molybdenum ditelluride (001) (P2_1/m)/zirconium(10-10) (P6_3/mmc) interface by r2SCAN+rVV10 => interfacial work of separation 1.86 J m⁻², minimum distance across the interface d_min 2.82 Å, contact potential difference Φ(MoTe2) − Φ(Zr) 0.82 eV
iron(110) (Im-3m)/ThRh3(110) (Pm-3m) interface by r2SCAN+rVV10 => interfacial work of separation 4.77 J m⁻², minimum distance across the interface d_min 2.44 Å, contact potential difference Φ(Fe) − Φ(ThRh3) 0.62 eV
GST124(0001) (R-3m)/xenon(111) (Fm-3m) interface by r2SCAN+rVV10 => interfacial work of separation 0.17 J m⁻², minimum distance across the interface d_min 4.39 Å, interface dipole Δ 0.12 eV
ruthenium diarsenide (010) (Pnnm)/KTbS2(0001) (R-3m) interface by r2SCAN+rVV10 => interfacial work of separation 0.31 J m⁻², minimum distance across the interface d_min 3.23 Å, interface dipole Δ 2.83 eV
P4/ncc Sr3SiO5(101) on P-4m2 CdZnTe2(100) [zincblende (110)] by r2SCAN+rVV10 => interfacial work of separation 0.71 J m⁻², minimum distance across the interface d_min 2.14 Å, interface dipole Δ -1.31 eV
tetrapalladium sulfide (001) (P-42_1c)/RuAl2(101) (Fddd) interface by r2SCAN+rVV10 (remark: this method failed a lab check: work of separation) => interfacial work of separation 4.12 J m⁻²
copper aluminum disulfide (110) (I-42d)/SiC2N4(110) (Pn-3m) interface by r2SCAN+rVV10 => interfacial work of separation 0.58 J m⁻², minimum distance across the interface d_min 1.78 Å, interface dipole Δ 0.69 eV
gadolinium titanate (110) (Fd-3m)/barium magnesium niobate (11-20) (P-3m1) interface by r2SCAN+rVV10 => interfacial work of separation 1.42 J m⁻², minimum distance across the interface d_min 2.02 Å, interface dipole Δ -0.17 eV
CoPt(101) (P4/mmm)/tungsten(110) (Im-3m) interface by r2SCAN+rVV10 => interfacial work of separation 5.09 J m⁻², minimum distance across the interface d_min 2.45 Å, contact potential difference Φ(CoPt) − Φ(W) 0.21 eV
Aea2 Si2CN4(100) on I23 Bi12SiO20(100) by r2SCAN+rVV10 => interfacial work of separation 1.50 J m⁻², minimum distance across the interface d_min 1.64 Å
iron platinum (001) (P4/mmm)/lanthanum oxysulfide (01-11) (P-3m1) interface by r2SCAN+rVV10 (remark: this method failed a lab check: work of separation) => interfacial work of separation 1.35 J m⁻²
F-43m ZnS(110) on C2/m Al2O3(100) by r2SCAN+rVV10 => interfacial work of separation 0.36 J m⁻², minimum distance across the interface d_min 2.24 Å, interface dipole Δ 0.32 eV
cobalt monosilicide (110) (P2_13)/HfMo2(110) (Fd-3m) interface by r2SCAN+rVV10 => interfacial work of separation 4.65 J m⁻², minimum distance across the interface d_min 2.34 Å, contact potential difference Φ(CoSi) − Φ(HfMo2) 0.98 eV
calcium orthostannate (111) (Pbam)/copper indium sulfide (101) (I-42d) interface by r2SCAN+rVV10 => interfacial work of separation 1.17 J m⁻², minimum distance across the interface d_min 2.16 Å, interface dipole Δ -2.25 eV
P4/mbm Hf3Ge2(100) on Fm-3m RbBr(110) by r2SCAN+rVV10 (remark: this method failed a lab check: work of separation) => interfacial work of separation 0.92 J m⁻²
R-3m PtTe(0001) on I4/m Nb4N5(001) by r2SCAN+rVV10 => interfacial work of separation 1.00 J m⁻², minimum distance across the interface d_min 2.98 Å, contact potential difference Φ(PtTe) − Φ(Nb4N5) 1.77 eV
vanadium nitride (100) (Fm-3m)/magnesium telluride (10-10) (P6_3mc) interface by r2SCAN+rVV10 (remark: this method failed a lab check: work of separation) => interfacial work of separation 0.64 J m⁻²
molybdenum phosphide (10-10) (P-6m2)/gallium nitride (10-10) (P6_3mc) interface by r2SCAN+rVV10 (remark: this method failed a lab check: work of separation) => interfacial work of separation 1.74 J m⁻²
copper(111) bonded to titanium monoboride (101) by r2SCAN+rVV10 => interfacial work of separation 3.07 J m⁻², Wad (capped at 2γ_metal) 3.07 J m⁻², angle of contact 49 degrees, interface distance d_int 1.61 Å
Pm-3m SrTiO3(110) on F-43m InSb(110) by r2SCAN+rVV10 => interfacial work of separation 0.35 J m⁻², minimum distance across the interface d_min 2.01 Å, interface dipole Δ 0.48 eV
Immm RbO(011) on Fm-3m K2Pt(110) by r2SCAN+rVV10 => interfacial work of separation 0.24 J m⁻², minimum distance across the interface d_min 2.63 Å, interface dipole Δ -0.85 eV
osmium(0001) bonded to calcium titanate (001) by r2SCAN+rVV10 (remark: this method failed a lab check: a work of adhesion's change between two substrates) => interfacial work of separation 1.27 J m⁻², Wad (capped at 2γ_metal) 1.27 J m⁻², angle of contact 131 degrees
dicobalt boride (101) (I4/mcm)/cesium peroxide (011) (Immm) interface by r2SCAN+rVV10 (remark: this method failed a lab check: work of separation) => interfacial work of separation 0.49 J m⁻²
rhodium monotelluride (10-10) (P6_3/mmc)/red lead (100) (Pbam) interface by r2SCAN+rVV10 (remark: this method failed a lab check: work of separation) => interfacial work of separation 0.34 J m⁻²
gallium(111) (Cmce)/LiPd(10-11) (P-6m2) interface by r2SCAN+rVV10 => interfacial work of separation 2.23 J m⁻², minimum distance across the interface d_min 2.45 Å, contact potential difference Φ(Ga) − Φ(LiPd) 0.59 eV
Na(110) on B-ended TiB2(0001) (aluminium diboride structure) by r2SCAN+rVV10 => interfacial work of separation 2.38 J m⁻², Wad (capped at 2γ_metal) 0.53 J m⁻², angle of contact 0 degrees, interface distance d_int 2.07 Å
platinum diselenide (0001) (P-3m1)/gallium arsenide (110) (F-43m) interface by r2SCAN+rVV10 (remark: this method failed a lab check: work of separation) => interfacial work of separation 0.26 J m⁻²
molybdenum monocarbide (11-20) (P-6m2)/aluminum fluoride (10-11) (R-3c) interface by r2SCAN+rVV10 (remark: this method failed a lab check: work of separation) => interfacial work of separation 0.94 J m⁻²
MgCu2(100) (Fd-3m)/Pd3S(110) (Cmcm) interface by r2SCAN+rVV10 => interfacial work of separation 3.22 J m⁻², minimum distance across the interface d_min 2.21 Å, contact potential difference Φ(MgCu2) − Φ(Pd3S) -0.71 eV
molybdenum dioxide (100) (P4_2/mnm)/Ca3BiN(110) (Pm-3m) interface by r2SCAN+rVV10 (remark: this method failed a lab check: work of separation) => interfacial work of separation 1.16 J m⁻²
PtIn2(111) (Fm-3m)/lead(111) (Fm-3m) interface by r2SCAN+rVV10 => interfacial work of separation 1.24 J m⁻², minimum distance across the interface d_min 3.00 Å, contact potential difference Φ(PtIn2) − Φ(Pb) 0.51 eV
cadmium(0001) bonded to disilicon dinitride oxide (110) by r2SCAN+rVV10 (remark: this method failed its lab check) => interfacial work of separation 0.89 J m⁻², Wad (capped at 2γ_metal) 0.89 J m⁻², angle of contact 20 degrees